Cd3B2Pb3C2 (#187), on the lattice of Cd3B2Sn3C2 by PBE => density of states within about 0.2 eV of the Fermi level 0.376 states/eV per atom
1T-PtSe2 (P-3m1) by r²SCAN => density of states within about 0.2 eV of the Fermi level 0.190 states/eV per atom